First-principles data

C6H6O7 in P212121, at 2 GPa; GW (G0W0 from r2SCAN); calculated smallest direct gap: 7.852 eV
Cs4HfO4 in C2/m; HSE06 hybrid DFT; calculated smallest direct gap: 1.987 eV
ordered Sn0.5Ge0.5Se0.125S0.125Te0.75 in Pm, (001) plane strained biaxially by -2%; HSE06 hybrid DFT; calculated smallest direct gap: 0.346 eV; energy relative to the unstrained cell: 5.174 meV/atom; mean in-plane stress, positive in tension: -1.605 GPa
C10H16N4O4 in P21/c, at 1 GPa; DSH; calculated smallest direct gap: 7.014 eV